Simulation summary

[SCAN] cesium chromium oxide (Cs2CrO4) [Pnma, orthorhombic]: theoretical band-gap energy = 3.5 eV